Simulation summary

compound	space group	system	functional	remark	E(pair) − E(isolated defects) [eV]
Ca$_3$I$_{16}$Mn$_6$S$_2$	P1	distant dopant pair	DFT (LDA)	doubtful: it includes the strain energy of another functional's geometry	-0.152
ordered Ge$_{1.5}$Si$_{15.5}$Ga	Cm	dopants on nearby sites	SevenNet-l3i5 (machine-learned potential)	-	0.162
ordered Cu$_2$ZnSiTe$_{0.5}$Se$_{3.5}$	P1	dopants on nearby sites	DFT-r2SCAN	doubtful: the reference from which the result counts may be unsound	0.135
Ge$_5$MoN$_8$	Pmma	dopants on nearby sites	DFT-r2SCAN	doubtful	-1.194
Se$_7$SiW$_4$	C2/m	intermediate pair configuration	PET-OMat-S (machine-learned potential)	doubtful: it includes the strain energy of another functional's geometry	-1.216
AlB$_{17}$Nb$_9$	C2/m	dopants on nearby sites	r²SCAN+D3(BJ)	doubtful: it includes the strain energy of another functional's geometry	0.380
Ba$_2$Pd$_4$S$_7$Sb	Cm	dopants on nearby sites	MACE-MPA-0 (machine-learned potential)	-	-0.674
Cl$_2$Se$_{12}$Y$_{21}$	P$\bar{3}$	distant dopant pair	SevenNet-l3i5 (machine-learned potential)	-	-0.049